DFT results

r2SCAN with HSE06 band edges predicts that Ho replacing Cd (Ho$_{Cd}$) in CdGaON (Pca2$_1$, no. 29) (remark: 4f levels left out) has a transition level ε(1+/0) measured from the VBM of 1.63 eV and a donor ionization energy (1+/0) of 0.02 eV.

r2SCAN with HSE06 band edges predicts that a missing In atom (v$_{In}$) in delafossite AgInO$_2$ (R$\bar{3}$m, no. 166) has a transition level ε(2-/3-) measured from the VBM of 1.14 eV and a transition level ε(2-/3-) measured down from the CBM of 0.48 eV.

r2SCAN with HSE06 band edges predicts that Sn replacing Bi (Sn$_{Bi}$) in BiCuW$_2$O$_8$ (P$\bar{1}$, no. 2) has a transition level ε(1+/1-) measured from the VBM of 1.01 eV and a transition level ε(1+/1-) measured down from the CBM of 1.34 eV.

HSE06 gives O vacancy in Ba2TiSnO6 (Fm-3m) a transition level ε(2+/0) measured from the VBM of 2.63 eV and a transition level ε(2+/0) measured down from the CBM of 1.86 eV.

r2SCAN+rVV10 with HSE06 band edges gives N replacing Se (N$_{Se}$) in SnSiSe$_3$ (P2$_1$/c, no. 14) (4e Wyckoff site, (x, y, z) = (0.51, 0.72, 0.81)) (remark: further charges may be stable) an acceptor ionization energy (0/1-) of 0.33 eV and a transition level ε(0/1-) measured down from the CBM of 1.89 eV.

HSE06 gives Cl replacing S (Cl$_{S}$) in Sr$_6$SeS$_5$ (C2/m, no. 12) (at (x, y, z) = (0, 0.33, 0), Wyckoff 4g) a transition level ε(1+/0) measured from the VBM of 3.30 eV and a donor ionization energy (1+/0) of 0.05 eV.

HSE06 predicts that F on O's site next to a vacancy of O in HfZrO4 (Pc) (an ordered alloy) has a transition level ε(0/3-) measured from the VBM of 5.09 eV and a transition level ε(0/3-) measured down from the CBM of 0.50 eV.

HSE06 predicts that S vacancy in InSiS3 (C2/m) (site 4i at 0.43 0 0.74) has an acceptor ionization energy (0/1-) of 1.69 eV, a transition level ε(0/1-) measured down from the CBM of 0.60 eV, a transition level ε(1-/2-) measured from the VBM of 1.94 eV and a transition level ε(1-/2-) measured down from the CBM of 0.35 eV.